DFT results

Compound & Symmetry & Method & Drude plasma energy ħΩ_p [eV] & Root mean square (RMS) electron velocity on the Fermi surface [×10⁵ m/s] & λ × ρ$_{0}$ [×10⁻¹⁶ Ω m²] & ω$_{p}$,min [eV] & Largest principal value of ω$_{p}$ [eV] & ρλ product along the best axis [×10⁻¹⁶ Ω m²] \\
\hline
intermetallic Ca$_{2}$Au$_{3}$GaAl$_{4}$ & P-4m2 & r²SCAN & 5.66 & 7.84 & 12.4 & 4.16 & 6.28 & 10.1 \\
intermetallic Mg$_{2}$In$_{6}$Ga & C2/m & r²SCAN & 7.39 & 11.4 & 10.7 & 7.05 & 7.55 & 10.1 \\
ordered Mg$_{1.5}$Zn$_{4.5}$Ag & Immm & r²SCAN & 6.28 & 9.35 & 12.5 & 5.89 & 6.76 & 10.8 \\
RaMn2Cm2O7 & I4/mmm & r2SCAN+U & 2.26 & 5.77 & 57.2 & 0.02 & 2.77 & 38.1 \\
La2YCoSn & P4/mmm & r²SCAN & 3.83 & 5.75 & 19.7 & 3.48 & 3.99 & 18.7 \\
cesium lithium cadmium antimonide (Cs$_{2}$LiCdSb$_{2}$) & Ibam & r2SCAN+rVV10 & 1.94 & 2.68 & 40.2 & 0.51 & 2.35 & 27.4 \\
lanthanum magnesium cobalt antimonide (La$_{2}$MgCoSb) & P4/mmm & r2SCAN+rVV10 & 3.07 & 4.74 & 26.6 & 2.90 & 3.15 & 26.0 \\
Ca2RhGa12 & P4/mmm & r²SCAN & 4.86 & 7.43 & 17.4 & 2.25 & 5.74 & 12.9 \\